DFT results

[r²SCAN on r²SCAN+rVV10 geometries] clean (001) face of TiSi₂ in the C54 structure, surface Ti atom (bonded to 8 Si, and to C of the adsorbate; level with the adsorbate-free surface's top heavy atom) beside intact adsorbed C2H6, at a coverage of 0.64/nm² (remark: the thin slab distorts; the surface is metastable, as it has a lower form): Bader charge of Ti (ground state) = 1.25 e, Bader charge of Ti (with the core hole, counting its charge) = 0.85 e
[r²SCAN on r²SCAN+rVV10 geometries] bare TiN(100), surface Ti atom (bonded to 5 N, and to N of the adsorbate; 0.1 Å below the adsorbate-free surface's top heavy atom) beside intact adsorbed aniline, coverage 0.86 per nm²: Bader charge of Ti (ground state) = 1.84 e, Bader charge of Ti (with the core hole, counting its charge) = 1.47 e